LAK ΔSCF on r2SCAN geometries gives an O atom (neighbours In at 2.02 Å (which has 5 O), In at 2.05 Å (5 O), In at 2.17 Å (5 O); 2.24 Å from the defect) at an O vacancy (charge +2; the missing O was bonded to 3 In; nearest metals In at 2.3 Å, In at 2.6 Å, In at 2.7 Å, Ga at 2.8 Å and Ga at 3.1 Å) in amorphous InGaZnO4 (cooled at 3 K/ps) (remark: not checked against measurements; a learned potential made the glass; without the cell's charged background, about 0.2 eV higher per unit of positive charge) an O 1s core-level shift (CLS) from the mean O binding energy in the pristine film of -0.09 eV.